3R-TaSe2 [R3m] / r2SCAN+D3(BJ) / density of states N(E) averaged over approximately E_F ± 0.2 eV 0.748 states/eV per atom / average v_F 2.778 10⁵ m/s
TaW2N3 [R32] / LDA / density of states N(E) averaged over approximately E_F ± 0.2 eV 0.453 states/eV per atom
Bi1 Se4 V1 [P-6m2], under biaxial strain of +1.5% in the (0001) plane / AM05 / density of states N(E) averaged over approximately E_F ± 0.2 eV 0.588 states/eV per atom / spin polarization near the Fermi level -13.28 % / highest spin magnetic moment among all atomic sites 1.036 Bohr magnetons
Ag3 Cu3 Sn2 [Pm], under biaxial strain of +1.6% in the (001) plane / r2SCAN / density of states N(E) averaged over approximately E_F ± 0.2 eV 0.233 states/eV per atom / E_strain 2.097 meV per atom / mean in-plane stress σ_∥ (positive = tensile) 1.216 GPa
W4MoN5 [P-6m2], +2% biaxial strain in the (0001) plane, other dimensions held / PBE / density of states N(E) averaged over approximately E_F ± 0.2 eV 0.564 states/eV per atom / E_strain 20.16 meV per atom / mean in-plane stress σ_∥ (positive = tensile) 14.71 GPa
Hg2Cd [I4/mmm], on the lattice of Hf2Cd / PBE / density of states N(E) averaged over approximately E_F ± 0.2 eV 0.332 states/eV per atom / average v_F 12.26 10⁵ m/s
cubic SrMoO3 / PBEsol / density of states N(E) averaged over approximately E_F ± 0.2 eV 0.349 states/eV per atom / arithmetic mean of the Voigt and Reuss shear moduli 84.05 GPa / polycrystalline Young's modulus (Hill) 221.4 GPa / elastic stiffness constant C11 367.0 GPa / elastic stiffness constant C12 119.5 GPa / elastic stiffness constant C44 64.58 GPa [observed: shear modulus 70 GPa (cubic perovskite)]
HfNb2TaC4 [R3m] / LDA / density of states N(E) averaged over approximately E_F ± 0.2 eV 0.308 states/eV per atom